DFT results

Compound  Case  Theory  Remark  Result
Bi in place of N at the interface of Al0.25Ga0.75N on GaN(0001)  0.95×10¹⁴ per cm²  r2SCAN meta-GGA  -  segregation energy from bulk GaN -0.03 eV; segregation energy from bulk Al0.25Ga0.75N -0.41 eV
Mg in place of Ge or Si at the interface of Si0.75Ge0.25 on Si(001)  1.69×10¹⁴ per cm²  HSE06 hybrid DFT  the alloy is an ordered stand-in  E_seg (from bulk Si) -0.30 eV; segregation energy from bulk Si0.75Ge0.25 0.05 eV; transfer energy from bulk Si to bulk Si0.75Ge0.25 -0.34 eV
magnesium replacing germanium or silicon at the interface between the Ge layer and the Si0.25Ge0.75(001) substrate  incorporated dose: 1.59x10^14 at/cm2  HSE06 hybrid DFT  the alloy is an ordered stand-in  segregation energy from bulk Si0.25Ge0.75 -0.18 eV; E_seg (from bulk Ge) 0.03 eV; energy of transfer from bulk Si0.25Ge0.75 to bulk germanium -0.21 eV
Ge in place of Al or Ga at the interface of Al0.5Ga0.5As on GaAs(001)  0.78×10¹⁴ per cm²  r2SCAN meta-GGA  -  segregation energy from bulk GaAs -0.02 eV; segregation energy from bulk Al0.5Ga0.5As 0.02 eV
TiSi(111)/Si(001) interface with Sb substituted for Si  incorporated dose: 1.12x10^14 at/cm2  r2SCAN meta-GGA  the reference site may not be converged; an idealized interface; this method failed its lab check  E_seg (from bulk Si) -0.86 eV; segregation energy from bulk TiSi -1.57 eV; transfer energy from bulk Si to bulk TiSi 0.72 eV
Se_Si at the TiN(001)/Si(001) interface  incorporated dose: 1.35x10^14 at/cm2  HSE06 hybrid DFT  a lone dopant may differ; an idealized interface; the same calculation in r2SCAN failed its lab check  E_seg (from bulk Si) -3.16 eV
P_Ge or P_Si at the Si0.5Ge0.5/Ge(001) heterointerface  incorporated dose: 1.55x10^14 at/cm2  r2SCAN meta-GGA  the alloy is an ordered stand-in  E_seg (from bulk Ge) -0.22 eV; segregation energy from bulk Si0.5Ge0.5 0.06 eV; transfer energy from bulk Ge to bulk Si0.5Ge0.5 -0.28 eV
Te in place of N at the interface of AlN on GaN(0001)  2.85×10¹⁴ per cm²  HSE06 hybrid DFT  -  segregation energy from bulk GaN -0.01 eV; segregation energy from bulk AlN -1.13 eV; partitioning energy (bulk AlN minus bulk GaN) 1.13 eV
Cu as an interstitial at the interface of AlN on GaN(0001)  2.85×10¹⁴ per cm²  HSE06 hybrid DFT  -  segregation energy from bulk GaN 0.18 eV; segregation energy from bulk AlN -0.53 eV; partitioning energy (bulk AlN minus bulk GaN) 0.71 eV
ZrSi2(010)/Si(001) interface with Al substituted for Si  incorporated dose: 1.69x10^14 at/cm2  HSE06 hybrid DFT  the contact is strongly strained; an idealized interface; the same calculation in r2SCAN failed its lab check  E_seg (from bulk Si) -1.42 eV; segregation energy from bulk ZrSi2 0.04 eV; transfer energy from bulk Si to bulk ZrSi2 -1.46 eV
C in place of Si at the interface of TiSi(001) on Si(111)  0.49×10¹⁴ per cm²  r2SCAN meta-GGA  another sort of site lies lower; the contact is strongly strained; an idealized interface; this method failed its lab check  E_seg (from bulk Si) -0.50 eV; segregation energy from bulk TiSi -1.61 eV
Ga in place of Si at the interface of ZrSi2(010) on Si(001)  1.69×10¹⁴ per cm²  r2SCAN meta-GGA  the contact is strongly strained; the reference site may not be converged; a lone dopant may differ; an idealized interface; this method failed its lab check  E_seg (from bulk Si) -0.84 eV; segregation energy from bulk ZrSi2 0.14 eV; transfer energy from bulk Si to bulk ZrSi2 -0.99 eV
phosphorus occupying the germanium site at the interface of GeO2 grown on (001)-oriented germanium  incorporated dose: 1.55x10^14 at/cm2  r2SCAN meta-GGA  a nearly equal site gives another shift; an idealized interface; this method failed its lab check  E_seg (from bulk Ge) -1.53 eV; dopant-induced potential step at the GeO2/Ge interface (positive when GeO2 bands rise relative to Ge) -1.23 eV
tellurium replacing nitrogen at the TiN(111)-on-GaN(10-10) interface  incorporated dose: 3.03x10^14 at/cm2  r2SCAN meta-GGA  the contact is strongly strained; the reference site may not be converged; a lone dopant may differ; an idealized interface; this method failed its lab check on Si and Ge  segregation energy from bulk GaN -3.82 eV; segregation energy from bulk TiN -5.32 eV; partitioning energy (bulk TiN minus bulk GaN) 1.50 eV
N_Si substitutional defect at the C54 TiSi2(010)/Si(001) interface  incorporated dose: 0.67x10^14 at/cm2  r2SCAN meta-GGA  another sort of site lies lower; a nearly equal site gives another shift; the contact is strongly strained; an idealized interface; this method failed its lab check  E_seg (from bulk Si) -2.06 eV; interface segregation energy relative to bulk C54-TiSi2 -2.39 eV
Sc3Si5(11-20)/Si(001), Cl interstitial at the interface  incorporated dose: 1.12x10^14 at/cm2  HSE06 hybrid DFT  another sort of site lies lower; a lone dopant may differ; an idealized interface; the same calculation in r2SCAN failed its lab check  E_seg (from bulk Si) -3.47 eV; segregation energy from bulk Sc3Si5 -1.60 eV; transfer energy from bulk Si to bulk Sc3Si5 -1.86 eV; change in electron barrier height upon doping 0.08 eV
MoSi2(110)/Si(001) interface with Se substituted for Si  incorporated dose: 0.56x10^14 at/cm2  r2SCAN meta-GGA  the reference site may not be converged; an idealized interface; this method failed its lab check  E_seg (from bulk Si) -2.29 eV; segregation energy from bulk MoSi2 -2.84 eV
H as an interstitial at the interface of Pt(001) on GaN(0001)  1.42×10¹⁴ per cm²  r2SCAN meta-GGA  the reference site may not be converged; a lone dopant may differ; an idealized interface; this method failed its lab check on Si and Ge  segregation energy from bulk GaN -2.45 eV; E_seg (from bulk Pt) -0.80 eV; energy of transfer from bulk GaN to bulk platinum -1.65 eV
Se in place of N at the interface of AlN on GaN(0001)  2.85×10¹⁴ per cm²  r2SCAN meta-GGA  -  segregation energy from bulk GaN 0.03 eV; segregation energy from bulk AlN -0.87 eV; partitioning energy (bulk AlN minus bulk GaN) 0.90 eV
Pd substituting for Co at the CoSi2(001)/Si0.5Ge0.5(001) interface  incorporated dose: 1.62x10^14 at/cm2  HSE06 hybrid DFT  the contact is strongly strained; an idealized interface; the same calculation in r2SCAN failed its lab check  segregation energy from bulk CoSi2 0.23 eV
C49-TiSi2(021)/Si(110):Sb_Si, interface site  incorporated dose: 0.6x10^14 at/cm2  r2SCAN meta-GGA  the contact is strongly strained; the reference site may not be converged; an idealized interface; this method failed its lab check  E_seg (from bulk Si) -1.40 eV; energy change on moving the dopant from bulk C49-TiSi2 to the interface -1.52 eV
PtSi(110) contact on Si0.5Ge0.5(111) with B at the Ge or Si site of the interface  incorporated dose: 1.25x10^14 at/cm2  HSE06 hybrid DFT  an idealized interface; the same calculation in r2SCAN failed its lab check  segregation energy from bulk Si0.5Ge0.5 -0.66 eV; segregation energy from bulk PtSi -1.02 eV; partitioning energy (bulk PtSi minus bulk Si0.5Ge0.5) 0.36 eV
Si0.5Ge0.5/Si(110) heterojunction with S on an interfacial Ge or Si site  incorporated dose: 1.19x10^14 at/cm2  HSE06 hybrid DFT  the alloy is an ordered stand-in  E_seg (from bulk Si) -0.10 eV; segregation energy from bulk Si0.5Ge0.5 0.04 eV; transfer energy from bulk Si to bulk Si0.5Ge0.5 -0.15 eV
Se in place of As at the interface of Ag(110) on GaAs(110)  2.2×10¹⁴ per cm²  HSE06 hybrid DFT  the reference site may not be converged; a lone dopant may differ; an idealized interface; the same calculation in r2SCAN failed its lab check on Si and Ge  segregation energy from bulk GaAs -1.26 eV
As substituting for Si at the Si(001)/SiO2 interface (rough model)  incorporated dose: 0.84x10^14 at/cm2  r2SCAN meta-GGA  another sort of site lies lower; a nearly equal site gives another shift; an idealized interface; this method failed its lab check  E_seg (from bulk Si) -0.04 eV
H as an interstitial at the interface of Ti5Si3(0001) on Si(111)  1.95×10¹⁴ per cm²  r2SCAN meta-GGA  the contact is strongly strained; an idealized interface; this method failed its lab check  E_seg (from bulk Si) -1.68 eV; segregation energy from bulk Ti5Si3 0.53 eV; transfer energy from bulk Si to bulk Ti5Si3 -2.22 eV
NiSi(100)/Si(111) interface with As substituted for Si  incorporated dose: 1.3x10^14 at/cm2  r2SCAN meta-GGA  a nearly equal site gives another shift; the contact is strongly strained; the reference site may not be converged; an idealized interface; this method failed its lab check  E_seg (from bulk Si) -0.51 eV; segregation energy from bulk NiSi -0.64 eV; transfer energy from bulk Si to bulk NiSi 0.12 eV
Na as an interstitial at the interface of Si0.5Ge0.5 on Si(001)  1.69×10¹⁴ per cm²  r2SCAN meta-GGA  the alloy is an ordered stand-in  E_seg (from bulk Si) -0.22 eV; segregation energy from bulk Si0.5Ge0.5 0.02 eV; transfer energy from bulk Si to bulk Si0.5Ge0.5 -0.24 eV
NiGe(212)/Ge(001) interface with B substituted for Ge  incorporated dose: 0.78x10^14 at/cm2  r2SCAN meta-GGA  the contact is strongly strained; an idealized interface; this method failed its lab check  E_seg (from bulk Ge) -0.23 eV; segregation energy from bulk NiGe -0.57 eV
TiSi(111)/Si(001) interface with Se substituted for Si  incorporated dose: 1.12x10^14 at/cm2  r2SCAN meta-GGA  an idealized interface; this method failed its lab check  E_seg (from bulk Si) -2.56 eV; segregation energy from bulk TiSi -1.97 eV; transfer energy from bulk Si to bulk TiSi -0.59 eV; change in electron barrier height upon doping 0.12 eV
P occupying the Si site at the SiO2/Si(110) boundary, graded model  incorporated dose: 1.59x10^14 at/cm2  HSE06 hybrid DFT  a nearly equal site gives another shift; an idealized interface; this method failed its lab check  E_seg (from bulk Si) 0.00 eV
indium impurity on the Si site at an abrupt Si(110)/SiO2 interface  incorporated dose: 0.8x10^14 at/cm2  r2SCAN meta-GGA  an idealized interface; this method failed its lab check  E_seg (from bulk Si) -0.22 eV